Formula & Method & Remark & Lattice component of the thermal conductivity at 300 K [W/(m K)] \\
\hline
amorphous Fe66B13Co11Mo10 & r²SCAN & a learned potential made the glass; this method failed its lab check & 0.91 \\
Fe$_{73}$B$_{14}$Sc$_{13}$ metallic glass & r²SCAN & a learned potential made the glass; this method failed its lab check & 0.82 \\